crystal; space group; system; functional; remark; result; measured
Y2Sc2CSb2; I4/mmm; -; PET-OMAD-S (machine-learned potential); -; "Hill shear modulus 43.59 GPa; Young's modulus (Voigt–Reuss–Hill average) 109.9 GPa; single-crystal elastic constant C11 156.8 GPa; single-crystal elastic constant C12 40.98 GPa; single-crystal elastic constant C13 31.55 GPa; single-crystal elastic constant C33 165.9 GPa"; -
Sc2TaNbO8; P-1; -; PBEsol; -; formation energy from the elements -3.18 eV atom⁻¹; -
KLiBe2As2; P-3m1; -; PBEsol; without LO-TO splitting; highest Γ-point phonon frequency 570 cm^-1; -
PbRh4Y4Si3; I4mm; -; r2SCAN; -; atomic volume 19.9 Å^3/atom; -
Pb2AlYMg; P3m1; -; PBEsol; -; "unit-cell edge length a 4.600 Å; unit cell dimension c 7.280 Å; density ρ 6.903 g/cm^3; mean nearest-neighbour (NN) spacing 2.897 Å"; -
RbKAuAs; Ama2; -; PBEsol; -; atomic volume 30.3 Å^3/atom; -
CuMo; Pmma; -; LDA; -; atomic volume 13.0 Å^3/atom; -
SnSe2; C2221; -; DD-r²SCANH; -; calculated band-gap energy 2.10 eV; SnSe2 (P-3m1): band gap = 1.0 eV
Al3PAsSb; Cm; [010], [001] shear strain component = +4.5%; PBEsol; -; lowest optical phonon frequency at Γ (imaginary shown as negative) 46.17 cm^-1; -
Au5Y; P4/mmm; -; HSE06; -; lowest optical phonon frequency at Γ (imaginary shown as negative) 51.87 cm^-1; -
AuSnAs; P3m1; -; r2SCAN; -; "density of electronic states g(E) within roughly 0.2 eV on either side of the Fermi level 0.460 states/eV per atom; average band velocity magnitude at EF 9.506 10⁵ m/s"; -
ordered BaS0.2Se0.8; Immm; -; r2SCAN; -; atomic volume 36.0 Å^3/atom; -
ordered Hg0.2Zn0.8Te; Imm2; -; GW (G0W0 from r²SCAN); -; calculated band-gap energy 1.75 eV; -
BeMgGe2As4; I-4; -; rSCAN; -; reciprocal of the direction-averaged inverse hole effective mass 0.206 m0; -
hexagonal GeSb4Te7; P-3m1; +1.6% uniaxial strain parallel to [1-100]; LDA; -; lowest optical phonon frequency at Γ (imaginary shown as negative) 19.70 cm^-1; -
AlBa2SbO6; Fm-3m; -; HISS+SOC; -; lowest optical phonon frequency at Γ (imaginary shown as negative) 147.6 cm^-1; -